Computed values

formula; system; theory; remark; quadrupole coupling C_Q of ⁷¹Ga [MHz]; field-gradient asymmetry η
amorphous InGaZnO4 (cooled at 270 K/ps); Ga atom (bonded to 4 O at 1.83 to 1.91 Å), defect-free, quenched sample 2; r2SCAN; "such values missed their lab check; a learned potential made the glass"; 14.0; 0.67